First-principles data

Formula, Space group, System, Functional, Result
WNi4Ag3 intermetallic, "I4/mmm, #139", -, GGA-PBEsol, density of states within about 0.2 eV of the Fermi level 0.655 states/eV per atom; shear modulus (Hill average) 70.40 GPa; Young's modulus (Hill average) 187.2 GPa; elastic constant C11 258.2 GPa; elastic constant C12 145.3 GPa; elastic constant C13 157.8 GPa
rubidium manganese hydride (Rb2MnH4), "I4/mmm, #139", fixed Rb2MgH4 cell, r²SCAN, largest spin moment on one atom 4.444 μB